Computed values

Compound, Symmetry, System, Functional, Remark, Result
silver thiophosphate (Ag3PS4), P-43n, -, r2SCAN, has imaginary modes, electronic permittivity 6.69; ionic permittivity 6.62; refractive index 2.59; birefringence 0.000; reflectance below the gap 0.196; electronic polarisability 26.0 Å³ per formula unit
Be3Mn4Si3O12Se, P-43n, absolute temperature 300 K, r²SCAN+U, -, frequency below which heat is carried in 100 nm grains (50%) 72 cm-1; frequency below which heat is carried in 100 nm grains (90%) 201 cm-1
Ba4HfTi3O12, I4mm, free carriers (electrons), HSE06 + spin-orbit coupling, -, "highest power factor over relaxation time (with a coefficient of at least 100 microvolt per K, 300 K) 7.3 ×10¹⁰ W/(m K² s)"
NaTlS2, R-3m, -, r2SCAN, -, rms displacement along one axis at 298 K (Na) 0.140 Å; rms displacement along one axis at 298 K (Tl) 0.111 Å; rms displacement along one axis at 298 K (S) 0.112 Å
BaAu2P4, Fddd, absolute temperature 600 K, r2SCAN, -, median speed (heat carriers along the best direction) 1.7 km/s; median lifetime (heat carriers along the best direction) 2.1 ps
57R-silicon carbide, -, -, r2SCAN, -, powder d 6.08 pm/V; largest d with pump and harmonic polarised alike 10.6 pm/V; Miller ratio 0.035 pm/V
Li2CoW2O8, P-1, -, r²SCAN+U, -, isochoric specific heat at 298 K 0.419 J/(g K)
BaGdAgS3, Cmcm, absolute temperature 300 K, r²SCAN+rVV10, -, lattice thermal conductivity 2.1 W/(m K); isotopically pure lattice thermal conductivity 2.2 W/(m K); lattice thermal conductivity in 100 nm grains 1.6 W/(m K); lattice thermal diffusivity 1.3 mm²/s; isochoric heat capacity 1.61 MJ/(m³ K); heat capacity weighted anharmonic linewidth percent of frequency 2.2
CaY2MoO6, P1, -, r²SCAN+U and HSE06, signs depend on the cell's orientation, piezoelectric stress coefficient (e21) 0.12 C/m²; piezoelectric stress coefficient (e22) 0.16 C/m²; piezoelectric stress coefficient (e23) 0.13 C/m²; piezoelectric stress coefficient (e24) -0.06 C/m²; piezoelectric stress coefficient (e25) 0.05 C/m²; piezoelectric stress coefficient (e26) 0.20 C/m²
Hf6PtAl2, P-62m, -, PBEsol + spin-orbit coupling, -, superconducting gap 0.75 meV; gap spread 89 %; London penetration depth 76 nm; coherence length 47 nm; Sommerfeld coefficient with phonon enhancement 39 mJ/(K² mol of formula units); states of both spins at Fermi level 0.92 per eV per atom
praseodymium ruthenate (Pr2Ru2O7), Fd-3m, -, r2SCAN, -, mean phonon frequency (Pr) 133 cm-1; mean phonon frequency (Ru) 230 cm-1; mean phonon frequency (O) 415 cm-1
wurtzite cadmium sulfide, P6_3mc, -, r²SCAN+rVV10, -, compliances at 0 K (S11 + S12) 11.0 1/TPa; compliances at 0 K (S13) -5.51 1/TPa; compliances at 0 K (S33) 16.3 1/TPa